Computed values

Formula & Symmetry & System & Method & Remark & Trap level E$_{t}$ − E$_{v}$ (1-/1+) [eV] & Trap depth E$_{c}$ − E$_{t}$ (1-/1+) [eV] \\
\hline
Pr$_{4}$Ga$_{2}$O$_{9}$ & P2$_{1}$/c, monoclinic & H interstitial & DD-RSH-CAM & 4f levels left out & 5.10 & 1.56 \\